Calculated properties

Q: What does HSE06 on r²SCAN+rVV10 geometries give for a free-standing (011) slab of polar orthorhombic (Pca21) Hf₀.₅Zr₀.₅O₂ with 8 cation layers (Ps along c, interleaved Hf and Zr atomic layers, nothing adsorbed) (remark: not checked against measurements; includes the effect of the field from its faces' net charge; it may have no barrier to the lower form; only metastable)?
A: The surface excess energy per unit area relative to the parent crystal, averaged over both sides is 1.631 J m-2 and the excess energy over the monoclinic bulk crystal (space group P21/c) is 543.5 meV per cation.